[PBEsol] Co₂Fe₅NiPt₂ (space group P4mm): net spin moment = 1.85 μ_B/atom
[r²SCAN] CoCrIrSn (space group F4̄3m): net spin moment = 1.01 μ_B/atom
[HSE03] AuFe₂Ni₄Pd (space group P4/mmm): net spin moment = 1.31 μ_B/atom
[HSEsol] UCu2As2 (space group P-3m1): net spin moment = 0.40 μ_B/atom
[PBEsol+SOC] F₆K₂NaU (space group Fm3̄m): net spin moment = 0.24 μ_B/atom
[HSE06] MgNi₂O₃ (space group Cmmm), cell parameters taken from MgCu₂O₃ (remark: doubtful: the run may have ended in a false, metastable or unconverged electronic or spin state): net spin moment = 0.00 μ_B/atom
[PBEsol] Ni2O3 (space group Ia-3) (remark: doubtful: two programs disagree under PBEsol): net spin moment = 0.06 μ_B/atom
[AM05] TaIrNi2 (space group P4/mmm), on the lattice of TaCoNi2: net spin moment = 0.00 μ_B/atom
[r²SCAN] C₁₂H₁₆Cl₂CuN₄O₈ (space group P1̄): net spin moment = 0.00 μ_B/atom
[PBEsol] Al₂DyIr (space group Cmcm) (remark: not the ground state): net spin moment = 1.21 μ_B/atom
[HSE06] Co₂Pt₇ (space group P3̄1m), cell parameters taken from Rh₂Pt₇: net spin moment = 0.81 μ_B/atom
[HSE06] K2AgMnBr6 (space group C2/m), spins alternating (110) planes: net spin moment = 0.00 μ_B/atom